Mg1 O8 V2 Zn3 (space group R-3m, No. 166) | GGA-PBEsol | maximum atom-resolved spin moment: 0.961 Bohr magnetons | alloy formation enthalpy from the Fd-3m parent compounds Mg2VO4 and Zn2VO4: -4.878 meV atom⁻¹
Al1 As1 Ga1 N1 (space group P2221, No. 17) | GGA-PBEsol | near-Fermi-level density of states (DOS, window half-width ≈ 0.4 eV): 0.174 states/eV per atom
As2 Ga3 In3 Sb4 (space group Cm, No. 8), Si on the Ga site (site 2 of 3), dopant: Si, 16.7% | PBEsol+D3(BJ) | calculated energy of the lowest unoccupied state relative to the highest occupied state: 0.000 eV
Pt3 S1 Se3 Te2 (space group Cm, No. 8), (010) surface plane, slab thickness = 3.9 Å | r2SCAN meta-GGA | valence band maximum below the vacuum level: 4.94 eV
BiSeI (bismuth selenide iodide) (space group Pnma, No. 62), Te on the I site, sublattice concentration 1/8 | TPSS | net spin magnetisation per cell: 1 Bohr magnetons | maximum atom-resolved spin moment: 0.381 Bohr magnetons
Ag1 Al4 Ge2 Y1 (space group R-3m, No. 166) | r2SCAN meta-GGA | V/N: 19.8 Å³/atom
Mn2 Na3 O6 Sb1 (space group C2/m, No. 12), neutral vacant Sb site, vs. pure elements, 48 atoms/cell | HSE06 hybrid DFT (remark: doubtful: two programs disagree under PBEsol) | defect formation enthalpy ΔHf: 4.33 eV
As2 Sb1 Sn4 (space group I-42m, No. 121), (101) surface plane, slab thickness = 10.5 Å | HSE06 hybrid DFT | calculated energy gap: 0.00 eV
ZrNi3Ge2 (space group P63/mmc), (10-10) surface, 10.3 Å film | MS-PBEl (remark: doubtful: it includes the strain energy of another functional's geometry) | surface formation energy: 2.00 J/m^2
Cs3 F6 Rh1 (space group R-3, No. 148), Ba on the Cs site (site 1 of 2), sublattice concentration 1/9 | BLYP | substitution energy E_sub: -1.71 eV
As2 Ba1 Cu4 (space group R-3m, No. 166), Sn on the As site, sublattice concentration 1/8 | r²SCAN+SOC | near-Fermi-level density of states (DOS, window half-width ≈ 0.4 eV): 0.273 states/eV per atom
Co1 Ni1 Pt2 (space group P-1, No. 2) | GGA-PBEsol | V/N: 12.9 Å³/atom
Sn2PtSe6 (space group P-31m), P substituting for Se, 1 in 18 | HSE06 hybrid DFT (remark: doubtful) | calculated largest spacing between adjacent energy levels near the Fermi level: 0.608 eV
Cd1 Cs1 Li1 O2 (space group P-1, No. 2) | BLYP+D3(BJ) | hole effective mass (harmonic mean over directions): 2.490 m_0
Al9 Ca1 Y2 (space group R-3m, No. 166), neutral antisite Y on the Ca sublattice, 48-atom host supercell | WC | near-Fermi-level density of states (DOS, window half-width ≈ 0.4 eV): 0.473 states/eV per atom
Mg2 Mn1 O3 (space group Immm, No. 71), Al on the Mn site, sublattice concentration 1/6 | r2SCAN meta-GGA (remark: doubtful: the moment doesn't fit the electron count, so bands are partly filled on this k-mesh) | net spin magnetisation per cell: 4.201 Bohr magnetons | maximum atom-resolved spin moment: 4.295 Bohr magnetons
Hf3 N7 Ti4 (space group I4mm, No. 107), Zr on the Ti site (site 4 of 4), dopant: Zr, 25% | HSE06 hybrid DFT | near-Fermi-level density of states (DOS, window half-width ≈ 0.4 eV): 0.288 states/eV per atom
K1 Se6 U2 (space group Immm, No. 71) | GGA-PBEsol | near-Fermi-level density of states (DOS, window half-width ≈ 0.4 eV): 1.291 states/eV per atom | spin polarization near the Fermi level: 87.17 % | maximum atom-resolved spin moment: 1.696 Bohr magnetons
Hf2 N6 Sc1 Zr3 (space group C2/m, No. 12), (010) surface plane, slab thickness = 14.4 Å | HSE06 hybrid DFT (remark: doubtful: it includes the strain energy of another functional's geometry) | surface formation energy: 3.06 J/m^2
As2 Hf6 Pd1 (space group P31m, No. 157), Ta on the Hf site (4-fold site), sublattice concentration 1/18 | r²SCAN+SOC | near-Fermi-level density of states (DOS, window half-width ≈ 0.4 eV): 0.559 states/eV per atom
Sb4 Sc5 Se1 (space group Immm, No. 71), neutral Sc interstitial, 30-atom host supercell | MS1 | near-Fermi-level density of states (DOS, window half-width ≈ 0.4 eV): 0.451 states/eV per atom
Nb2Ga3Al3 (space group P-4m2), neutral Ga-on-Al antisite (next to 4 Al, 4 Ga and 4 Nb), 32-atom cell | r2SCAN meta-GGA | average displacement of first-nearest-neighbor atoms away from the defect site: 0.005 Å | max. displacement of host atoms: 0.009 Å
Au3 Mg2 Sn1 Sr3 (space group Amm2, No. 38), (010) surface plane, slab thickness = 6.7 Å | HSE06 hybrid DFT | near-Fermi-level density of states (DOS, window half-width ≈ 0.2 eV): 0.475 states/eV per atom
Co4 Cu1 Ni1 (space group R3, No. 146), Al on the Co site (next to 6 Co, 3 Cu and 3 Ni), sublattice concentration 1/16 | r²SCAN+rVV10 | near-Fermi-level density of states (DOS, window half-width ≈ 0.4 eV): 0.787 states/eV per atom | spin polarization near the Fermi level: -64.18 % | maximum atom-resolved spin moment: 1.937 Bohr magnetons